First-principles data

We ran r2SCAN on Ba_{Si} in 4H-silicon carbide (on the 2a site with 4 C neighbours at a mean 1.88 Å) (remark: the spin is unsure) and found that its Ba local moment for q = -1 (PAW sphere) is 0.07 μB.